Compound; Symmetry; Functional; Remark; Result
AgCu4CoSn2; Pmm2, #25; r²SCAN; doubtful; "lattice constant a 4.318 Å; lattice constant c 4.836 Å"
C8H6Te2; P21/c; PBE0; -; theoretical smallest direct gap 3.375 eV